DFT results

formula & case & method & shortest Ta_ads–Co_surf bond distance [angstrom] \\
\hline
TaCl5 adsorbed on bare Co(0001) & coverage 1.19 per nm², intact & rev-vdW-DF2 & 2.40 \\